According to DFT-r2SCAN, Al3Co2V (P4/mmm, #123) has a resistivity × MFP, worst axis of 38.0 ×10⁻¹⁶ Ω m².
According to DFT-r2SCAN, TiRhAl (P63/mmc) has an absorption cross section per unit volume of a small sphere in water from 400 to 700 nm of 16 μm²/μm³ and an absorption cross section per unit volume of a small sphere in water from 700 to 1350 nm of 4.8 μm²/μm³.
According to DFT-r2SCAN, Cu3Ag (P4/nmm) has a mean Bader basin volume V_Bader of Cu of 11.8 Å^3 and a mean Bader basin volume V_Bader of Ag of 16.4 Å^3.
According to DFT-r2SCAN, Pt2Pd3Sb2 (C2/m, #12) has a shortest Pd–Sb bond length of 2.64 angstrom, a shortest Pt–Sb bond length of 2.69 angstrom and a shortest Pd–Pt bond length of 2.76 angstrom.
According to DFT-r2SCAN, In3AgLa (I4mm, #107) has an ε_2 at 0.5 eV excluding the intraband (Drude) term of 64, an ε_2 at 0.75 eV excluding the intraband (Drude) term of 51, an ε_2 at 1 eV excluding the intraband (Drude) term of 30, an ε_2 at 1.25 eV excluding the intraband (Drude) term of 32, an ε_2 at 1.5 eV excluding the intraband (Drude) term of 35 and an ε_2 at 2 eV excluding the intraband (Drude) term of 24.
According to r2SCAN+rVV10, C12H18S6 (R-3, #148) has an average Bader charge of C of -0.05 e, an average Bader charge of H of 0.05 e and an average Bader charge of S of -0.07 e.
According to r2SCAN+rVV10, ZnCa2Sb2 (Pnma, #62) has a principal component of the electric field gradient at the zinc site of 2.16 ×10²¹ V/m², a η_Q(Zn) of 0.59, an absolute value of the nuclear quadrupole coupling constant of zinc of 6.36 MHz and a highest ν_NQR(Zn) of 1.80 MHz.
According to DFT-r2SCAN, AgLiK2F6 (Fm-3m, #225) has a calculated bandgap of 1.1 eV.
At the DFT-r2SCAN level, CsRb2HgH5 (I4/mcm) shows an energy spacing of the two uppermost valence bands of 0.75 eV.
At the DFT-r2SCAN level, AlMoP (I4mm, #107) shows an elastic stiffness constant C11 of 403 GPa, an elastic stiffness constant C12 of 88.6 GPa, an elastic stiffness constant C13 of 92.3 GPa, an elastic stiffness constant C33 of 270 GPa, an elastic stiffness constant C44 of 159 GPa and an elastic stiffness constant C66 of 177 GPa.
According to DFT-r2SCAN, Au3Ca2 (Cmcm, #63) has an unscreened free-carrier plasma energy ħω_p of 4.49 eV, a minimum unscreened plasma energy over polarizations of 4.10 eV, a lowest plasmon energy of 8.42 eV, a −ε′/ε″ (633 nm) of 0.65, a solar absorptivity of the opaque material of 42 % and a visible light transmittance of a 10 nm film of 46 %.
According to DFT-r2SCAN, Zn8Pd4La (I4/mmm, #139) has a mean Bader basin volume V_Bader of La of 21.3 Å^3, a mean Bader basin volume V_Bader of Pd of 18.3 Å^3 and a mean Bader basin volume V_Bader of Zn of 14.4 Å^3.
According to DFT-r2SCAN, Ir2NpB2C (I4/mmm, #139) has an absorption cross section per unit volume of a small sphere in water from 400 to 700 nm of 13 μm²/μm³ and an absorption cross section per unit volume of a small sphere in water from 700 to 1350 nm of 5.3 μm²/μm³.
At the DFT-r2SCAN level, Sc2PSe (R-3m, #166) shows a principal component of the electric field gradient at the selenium site of 1.35 ×10²¹ V/m² and a η_Q(Se) of 0.00.
At the DFT-r2SCAN level, CuZrLa (Cmcm, #63) shows a R(450 nm) of 61 %, a R(550 nm) of 58 %, a R(633 nm) of 56 % and a R(650 nm) of 56 %.
At the r2SCAN+rVV10 level, ThGaInCl6 (P-31c, #163) shows a principal component of the electric field gradient at the indium site of 1.64 ×10²¹ V/m², a η_Q(In) of 0.00, an absolute value of the nuclear quadrupole coupling constant of indium of 30.7 MHz, a highest ν_NQR(In) of 5.11 MHz, a principal component of the electric field gradient at the gallium site of 0.75 ×10²¹ V/m² and a η_Q(Ga) of 0.00.
At the DFT-r2SCAN level, Fe6DyGe6 (Cmcm, #63) shows an average volume per atom of 14 Å3/atom.
At the r2SCAN+rVV10 level, LiHI (C2/m, #12) shows an average volume per atom of 26 Å3/atom.
At the DFT-r2SCAN level, Ta3H2 (C2/m, #12) shows a principal component of the electric field gradient at the hydrogen site of -0.45 ×10²¹ V/m², a η_Q(H) of 0.00, an absolute value of the nuclear quadrupole coupling constant of hydrogen of 0.031 MHz and a highest ν_NQR(H) of 0.023 MHz.
At the DFT-r2SCAN level, Ca2Mg3Cu2Ga (Cm) shows an elastic stiffness constant C11 of 55.2 GPa, an elastic stiffness constant C12 of 33.6 GPa, an elastic stiffness constant C13 of 31.9 GPa, an elastic stiffness constant C22 of 86.8 GPa, an elastic stiffness constant C23 of 31.9 GPa and an elastic stiffness constant C33 of 50.0 GPa.
At the r2SCAN+rVV10 level, ZnTlSbCl6 (P312, #149) shows a shortest Zn–Cl bond length of 2.47 angstrom, a shortest Sb–Cl bond length of 2.66 angstrom and a shortest Tl–Cl bond length of 3.15 angstrom.
At the DFT-r2SCAN level, AuPd5Ti6 (Immm, #71) shows a shear modulus of 64.4 GPa, a Young's modulus E of 171 GPa, a Poisson's ratio of 0.33, a calculated density of 8.99 g/cc, a bulk modulus of 162 GPa and a universal anisotropy index (5G_V/G_R + K_V/K_R − 6) of 1.2.
As measured, Al2CuO4 (Fd-3m) has a formation enthalpy of -1823 kJ/mol, or -2.6984 eV/atom (298 K). At the r2SCAN+U level, Al2CuO4 (Cm, #8) shows a ΔE_f of -2.6 eV/atom.
According to DFT-r2SCAN, Zn4AuPt (C2/m, #12) has a hyperbolic spectral bandwidth Δ(ħω) of 0.00 eV and a mean interband ε″ (800–2500 nm) of 30.
According to r2SCAN+rVV10 shifted to the HSE06 gap, C5H11NO2 (Pnma) has an a-axis refractive index at 589 nm of 1.64, a real part of the refractive index for E ∥ b at 589 nm of 1.55 and an index of refraction for c-polarized light (589 nm) of 1.62.
According to r2SCAN+rVV10, C11H10N2O3S (P-1, #2) has a m_e* at 11° from [1−10] of 1.7 m₀, an electron m* at 14° relative to the a–b plane normal of 2.1 m₀ and a m_e* at 13° from [110] of 24 m₀.
At the DFT-r2SCAN level, Pt5Rh6Co (Immm, #71) shows an abs(m_spin) on Co (SOC) of 2.34 μB, an abs(m_spin) on Rh (SOC) of 0.45 μB, an abs(m_spin) on Pt (SOC) of 0.19 μB and a total spin moment (SOC included) of 5.78 μB per formula unit.
According to DFT-r2SCAN, Ac3MnAlS7 (P63) has a largest sphere-integrated spin magnetic moment of 4.30 μB, a mean spin splitting ⟨ΔE_s⟩ of the filled bands (topmost 1 eV) of 0.014 eV, a mean spin-splitting energy over the first 1 eV of the unoccupied bands of 0.014 eV and an energy change from the most favourable altermagnetic order to the most favourable competing order of 0.1 meV per magnetic atom.
At the DFT-r2SCAN level, Zn2BaP2 (I4/mmm, #139) shows an effective mass of conduction electrons within the a–b plane of 0.21 m₀ and a m_e* along c of 1.2 m₀.
At the DFT-r2SCAN level, Zn2Pt2Sr (P4/nmm, #129) shows a Sr 4d projected DOS at the Fermi level (states/eV per Sr atom) of 0.32, a Pt 5d projected DOS at the Fermi level (states/eV per Pt atom) of 0.15 and a Zn 3d projected DOS at the Fermi level (states/eV per Zn atom) of 0.007.
According to r2SCAN+U, Co2K4Rb2O5 (P42/mnm, #136) has an elastic stiffness constant C11 of 57.4 GPa, an elastic stiffness constant C12 of 31.5 GPa, an elastic stiffness constant C13 of 28.5 GPa, an elastic stiffness constant C33 of 77.4 GPa, an elastic stiffness constant C44 of 3.4 GPa and an elastic stiffness constant C66 of 24.6 GPa.
According to DFT-r2SCAN, SnGa2In3Ba5 (P-6m2, #187) has a principal component of the electric field gradient at the indium site of -6.95 ×10²¹ V/m², a η_Q(In) of 0.66, an absolute value of the nuclear quadrupole coupling constant of indium of 130 MHz, a highest ν_NQR(In) of 20.9 MHz, a principal component of the electric field gradient at the gallium site of -1.89 ×10²¹ V/m² and a η_Q(Ga) of 0.00.